Calculated properties

When F trapped at a vacancy of Si in Ni2Si (Pnma) (F next to 10 Ni) is calculated with r2SCAN, the minimum F-Ni distance is 2.26 angstrom and the d(F–V_Si) with the vacancy at the nearest ideal Si site is 0.17 angstrom.